First-principles data

Experiment gives unstrained FeP (MnP type, Pnma) an ordered moment of 0.41 μB (for Fe, double-helix order). With DFT (PBE), we obtain for MnP-type iron monophosphide (-1% isotropic strain within the (001) plane) a largest spin moment on one atom of 0.644 μB and a mean in-plane stress, positive in tension of -4.018 GPa.

With PBE+U, we obtain for HfMnInF7 (space group #63) a largest spin moment on one atom of 4.700 μB.